Simulation summary

crystal & case & theory & O–Hf bond length at the defect [Å] \\
\hline
C-type yttria & Hf–O complex (Hf$_\text{Y}$–O$_\text{i}$), charge -1, C1 symmetry & HSE06 at r²SCAN's lattice & 2.045 \\